Computed values

According to transition-state theory on r2SCAN+rVV10, the reaction Ru(EtCp)2 → Ru(EtCp)* + EtCp* (Ru(EtCp)2 = bis(ethylcyclopentadienyl)ruthenium) at a full inhibitor layer of acetic acid (bound by AcOH → C2H3O2* + ½ H2; 7.4 per nm²), less one molecule per cell, on bare W(110) (1.48 nm² cell, gas at 10 Pa) (remark: not checked against measurements; from a constrained structure, not a true saddle; the final products' energy is unknown; the inhibitors move aside, over an unknown barrier; with estimated vibrations) has a lg(r_net / s⁻¹) per site, competing pathways excluded, T = 150 °C of -108.4, a lg(r_net / s⁻¹) per site, competing pathways excluded, T = 250 °C of -88.0 and a lg(r_net / s⁻¹) per site, competing pathways excluded, T = 350 °C of -74.1.
According to optB88-vdW on rev-vdW-DF2 geometries, an ordered monolayer of the amine C6H7N (R-NH2 → RNH2*, R = phenyl) on bare anatase TiO2(101) (2.58 molecules per nm², 1 per cell) (remark: not checked against measurements) has a grafting energy per molecule from the vapour onto the ungrafted surface (favourable when negative) of -1.61 eV.
At the rev-vdW-DF2 level, Mo(321) (stepped surface) with Al on one top-plane Mo site shows a z(Al) − z(top atoms of clean surface) of 0.13 Å, a deviation of the aluminum atom from the regular lattice position of 0.14 Å, a d_min(Al–Mo) of 2.71 Å, a Bader charge on Al of 0.51 e and a maximum displacement of the host atoms of 0.08 Å.
According to rev-vdW-DF2, O adsorbed on free-standing single-layer BiOCl (remark: the same atoms are lower as another defect; not checked against measurements) has a neutral defect formation energy referenced to O₂ gas of 2.15 eV.
According to HSE06 on r2SCAN+rVV10 geometries, monoclinic HfO₂, space group P21/c, doped with zinc (9.38% of cation sites) and containing 4.69% compensating oxygen vacancies (stress-free, one quasi-random Hf29Zn3O61 cell) (remark: not checked against measurements) has a relative energy (polar Pca2_1 phase = 0) of -56.2 meV per formula unit.
At the HSE06-D3(BJ)//r2SCAN+rVV10 level, gaseous GaF(NMe2)2 (remark: only r2SCAN+rVV10 has a lab check's verdict) shows a dimerization energy per dimer, negative if bound of -2.13 eV.
At the rev-vdW-DF2 level, adsorbed SiBrI₂ on Si-terminated C54-TiSi₂(111) shows a d_min(Si–Ti), adsorbate Si to surface Ti of 2.57 Å, a minimum Si-Si bond length between adsorbate and surface of 2.80 Å, a d_min(I–Si), adsorbate I to surface Si of 3.05 Å, a Br–Si bond length in the adsorbate of 2.31 Å and a max. Si-I bond length (adsorbate) of 2.63 Å.
According to r2SCAN meta-GGA, the C interstitial (Cᵢ) in orthorhombic Al1 Cu3 (#59) (with the a axis shorter than b) has an Ω_rel (supercell size: 192 sites) of 9.9 Å^3, a minimum interatomic distance between the defect atom and Cu of 1.94 Å and a Bader charge of the C defect atom of -1.96 e.